Computed values

At the PET-OMAD-S (machine-learned potential) level, a neutral Hf vacancy (next to 4 Ge) in Hf3Ge in P1 (32-atom cell, Hf-rich) shows a formation energy E_f of 3.11 eV. At the SCAN+rVV10 level, a (001) slab of orthorhombic sodium hydrogen difluoride in Pnnm (8.6 Å thin film) (remark: doubtful: it includes the strain energy of another functional's geometry) shows an E_surf of 0.42 J/m². According to LDA, a (100) slab of tetragonal YTaGe in P4/nmm (10.0 Å thin film) has a work function Φ of 3.90 eV. At the r²SCAN+SOC level, rhombohedral Ga₄BAs₃Sb₂ in R3m shows a formation energy per atom of -0.18 eV/atom. At the r2SCAN level, a (100) slab of orthorhombic ordered CdS₀.₅Te₀.₅ in Pmn2₁ (10.9 Å thin film) shows an electron affinity (EA) of 3.98 eV. According to r2SCAN, a neutral vacant Ba site (Va_{Ba}) in monoclinic Ba₂Pd₆SnSb in C2/m (calculated in a cell of 30 atoms) has an average outward displacement of the defect's nearest neighbors of -0.002 Å and a maximum atomic displacement in the host lattice of 0.136 Å. At the r2SCAN level, a neutral vacant Ga site (Va_{Ga}) in trigonal In₂GaN₃ in P31m (calculated in a cell of 36 atoms) shows a median energy of optical transitions of 1.663 eV. According to r2SCAN, orthorhombic Fr₄RbBr₅ in Immm has an electron effective mass of 0.35 m_0. At the r²SCAN+SOC level, a (100) slab of tetragonal Ag₃Cu in P4/nmm (8.5 Å thin film) (remark: doubtful) shows a N(E) within ~0.2 eV of EF of 0.352 states/eV per atom. At the rev-vdW-DF2 level, a (100) slab of orthorhombic CaAg₂SiSe₄ in I222 (3.5 Å thin film) (remark: doubtful: it includes the strain energy of another functional's geometry) shows an E_surf of 0.32 J/m². According to LDA, the (101) surface of ZrRh5Al4 in P4/mmm (8.7 Å film) has a work function Φ of 4.20 eV. At the MS-B86bl level, tetragonal ordered Hf₀.₅Zr₀.₅TiPd in I4/mmm (remark: doubtful: it includes the strain energy of another functional's geometry) shows a formation energy per atom of -0.50 eV/atom. According to PET-MAD-S 1.6 (machine-learned potential), a neutral Ta vacancy (site 1 of 2) in Ta2MoAlN2 in P4/nmm (48-atom cell, from the pure elements) has a formation energy E_f of 2.36 eV. According to mBEEF, a (101)-oriented slab of Ti₅Sb₃ (approximately 7 Å thick, with Hf on the outermost Ti sites) has a calculated band gap of 0.00 eV. According to MS-B86bl, Au substituting for Cd in cinnabar-type CdTe in P3121 (1 in 12) (remark: doubtful: it includes the strain energy of another functional's geometry) has a substitutional energy of 1.14 eV. At the PBEsol level, a neutral Cu-on-In antisite (Cu_{In}) in orthorhombic InCu₃O₂ in Ibam (pure-element reservoirs, 36-atom supercell) shows a formation energy E_f of 0.61 eV. According to PBEsol, Rh3PtAl4 in Pmmm has a N(E) within ~0.4 eV of EF of 0.299 states/eV per atom. According to r2SCAN, the (11-20) surface of RbBrF2 in R-3m (6.8 Å film) has a calculated Eg^dir of 3.355 eV. At the HISS level, a neutral vacant Si site (Va_{Si}) in cubic Ca₃Ni₄Si₄ in I-43m (calculated in a cell of 33 atoms) shows a N(E) within ~0.4 eV of EF of 0.357 states/eV per atom. According to HSE03, a (100) slab of tetragonal Sr₂CuFeO₃S in P4/nmm (9.6 Å thin film) has a highest spin magnetic moment among all atomic sites of 4.046 μ_B. According to PBEsol, a (010) slab of orthorhombic TiVO₄ in Imm2 (9.4 Å thin film) has a nearest-neighbor distance averaged over all atoms of 1.832 Å, a separation of the film's two opposite outermost atomic planes of 8.255 Å and a smallest interatomic separation of 1.712 Å. At the PBEsol level, a neutral vacant vanadium site (Va_{V}) (site 1 of 5) in monoclinic V₁₁Ir in C2/m (V-rich limit, 24-atom supercell) (remark: doubtful: it relaxed to a cell whose proportions differ from the given one's by over 8%) shows a formation energy E_f of 2.76 eV. At the r²SCAN+rVV10 level, a (100) slab of monoclinic silver nickelate in C2/m (5.2 Å thin film) shows an electron affinity (EA) of 5.00 eV. At the PBEsol+DMFT level, a neutral vacant N site (Va_{N}) in tetragonal Sc₂VInN in P4/mmm (calculated in a cell of 30 atoms) shows a largest screened d-shell local moment in the paramagnetic phase of 2.628 μ_B and a largest unscreened (instantaneous) d-shell local moment of 2.961 μ_B. At the r²SCAN+rVV10 level, a neutral vacant C site (Va_{C}) in rhombohedral TiCrC in R3m (calculated in a cell of 36 atoms) shows a N(E) within ~0.4 eV of EF of 0.772 states/eV per atom. According to DD-r²SCANH, K incorporated on the Zr sublattice (K_{Zr}) in orthorhombic perovskite calcium zirconate (1 of 8 replaced) (remark: doubtful) has a calculated largest spacing between adjacent energy levels near the Fermi level of 3.484 eV. At the PET-OMat-S (machine-learned potential) level, In substituting for Ga in Ga2SiS in I-42d (1 in 20) shows a substitutional energy of 0.35 eV. According to HSE06, rhombohedral Hf₂WTiC₄ in R3m (remark: doubtful: it includes the strain energy of another functional's geometry) has a formation energy per atom of -0.75 eV/atom. At the HSE06 level, Ta substituting for V in VNi3Se4 in P-43m (1 in 4) shows a N(E) within ~0.4 eV of EF of 0.622 states/eV per atom. At the PBEsol level, a neutral V vacancy (6-fold site) in V11W2 in R-3m (52-atom cell) shows a N(E) within ~0.4 eV of EF of 1.058 states/eV per atom. According to HSE06, a (010) slab of orthorhombic SnSi₃CGe₃ in Amm2 (12.3 Å thin film) has a N(E) within ~0.2 eV of EF of 0.220 states/eV per atom. At the PBEsol level, a (001) slab of monoclinic MnSbTe in P2₁/c (11.8 Å thin film) shows a N(E) within ~0.2 eV of EF of 0.563 states/eV per atom, a spin polarisation near the Fermi level of -59.32 % and a highest spin magnetic moment among all atomic sites of 2.739 μ_B.